Calculations on Ta2O5 in Pmm2 (+2% biaxial strain in the (001) plane, other dimensions held) with PET-OMat-S (machine-learned potential) yield a total energy per atom referenced to zero strain of 14.12 meV/atom and a mean biaxial stress (tension positive) of 8.835 GPa.
With PBE, we obtain for ZnHgSeTe in R3m (-1.5% biaxial strain in the (10-10) plane) a total energy per atom referenced to zero strain of 3.521 meV/atom and a mean biaxial stress (tension positive) of -1.125 GPa.
With PBEsol, we obtain for ordered In0.2Al0.2Ga0.6Sb in No. 6 (+3% strain along the [001] axis, no transverse cell relaxation) a total energy per atom referenced to zero strain of 7.602 meV/atom and a tension-positive uniaxial stress of 2.726 GPa.
With MACE-MPA-0 (machine-learned potential), we obtain for BiVO4 (bismuth vanadate) in No. 125 (uniaxial strain ε = +1.6% along [100]) a total energy per atom referenced to zero strain of 0.876 meV/atom and a tension-positive uniaxial stress of 1.329 GPa.